Calculated properties

- RbPu3O9 (space group P-1): r2SCAN+U electrons per atom (filled shells, Rb 4p) 6.0, band centre from the Fermi level (filled shells, Rb 4p) -10.91 eV, electrons per atom (filled shells, Pu 6d) 1.5, band centre from the Fermi level (filled shells, Pu 6d) -4.24 eV, electrons per atom (filled shells, Pu 5f) 4.7, band centre from the Fermi level (filled shells, Pu 5f) -2.47 eV
- tetragonal Zr3Mn2In (space group P4/mmm): r²SCAN resistivity times mean free path along worst axis 72.8 ×10⁻¹⁶ Ω m²
- trigonal Sr3Rh2Pd2Sb4 (space group P-3m1): r2SCAN+rVV10 unscreened plasma energy of free electrons 4.21 eV, least unscreened plasma energy over polarisations 0.41 eV, lowest plasmon 12.95 eV, plasmonic quality −ε1/ε2 at 633 nm 0.15, sunlight absorbed by an opaque piece 48 %, daylight through a 10 nm film 45 %
- monoclinic ordered Ta0.5Nb0.5O2 (space group C2/m): r²SCAN hole mass (along b) 1.2 m_e, hole mass (at 21° from the normal to the ab plane) 2.6 m_e, hole mass (along [10−1]) 7.7 m_e
- K2PbHgF8 (space group P2/m): r²SCAN electrons per atom (filled shells, K 3p) 6.0, band centre from the valence band top (filled shells, K 3p) -9.36 eV, electrons per atom (filled shells, Pb 6s) 0.8, band centre from the valence band top (filled shells, Pb 6s) -6.16 eV, electrons per atom (filled shells, Pb 6p) 0.7, band centre from the valence band top (filled shells, Pb 6p) -2.98 eV
- Ca2Au3InGa4 (space group P-4m2): r²SCAN nearest neighbours (Au–Ga) 2.50 Å, nearest neighbours (In–Ga) 2.71 Å, nearest neighbours (Ca–Ga) 3.27 Å
- cubic ordered W0.5Mo0.5 (space group Fd-3m): r²SCAN interband ε2 (3 eV) 24, interband ε2 (5 eV) 27
- rhombohedral CaMg2Pd2Sn2 (space group R-3m): r²SCAN resistivity times mean free path along worst axis 43.0 ×10⁻¹⁶ Ω m²